{"compound": "C interstitial near the nitrided SiO2/4H-SiC interface on the polar faces", "system": "0.6 Å into the amorphous SiO2 from interface 2, the C face, (000-1), of 4H-SiC against nitrided SiO2, bonded to 1 N + 1 O + 1 Si at charge +2, bonded to 1 N + 1 O + 2 Si at charge -2, Fermi level at the VBM of 4H-SiC, against graphite", "method": "HSE06 hybrid DFT", "remark": "one site in one model; includes a wider rearrangement of the stack; not checked against measurements", "formation energy (q = 0) [eV]": 2.58, "formation energy (q = -1) [eV]": 5.55, "formation energy (q = -2) [eV]": 9.13}
{"compound": "interstitial Zn near the a-HfO2/a-InGaZn4O7 interface", "system": "1.0 Å into the amorphous InGaZn4O7 from interface 2, bonded to 4 O at charge +2", "method": "HISS", "remark": "one site in one model; shallow levels aren't counted; includes a wider rearrangement of the stack; the defect moves or rebonds away from this site", "stable charge q between the valence and conduction band edges of a-InGaZn4O7 [e]": 2}
{"compound": "cubic nickel disilicide (NiSi2)", "space_group": "No. 225", "system": "randomly placed Co atoms on Ni sites, c = 12.1/100 per lattice site, or 36% relative to Ni sites only", "method": "LDA on PBEsol geometries", "electronic density of states at the Fermi energy, N(EF) [states/(eV atom)]": 0.14}
{"compound": "HZO (HfZrO4)", "space_group": "No. 7", "system": "La-Y pair (LaZr–YHf), polar orthorhombic phase, Hf and Zr in alternate (001) planes, charge 0, atom: Zr with 8 O at 2.00 to 2.51 Å, 3.5 Å from the defect", "method": "HSE06 ΔSCF on r2SCAN geometries", "remark": "such values missed their lab check, which had only other elements", "change in zirconium 3d binding energy from its perfect-crystal value [eV]": 0.05}